a collision-limit estimate on ωB97M(2)//PBE0-D3(BJ) with Lindemann falloff predicts that the gas-phase reaction cyclo[C(CH2CH3)CH2CH2CHCHCH] → cyclo[C(CH2)CH2CH2CHCHCH] + CH3 (remark: not checked against measurements) has a log10 of an upper bound on the rate constant in s⁻¹ (300 °C, in 100 Pa of N2) of -7.9.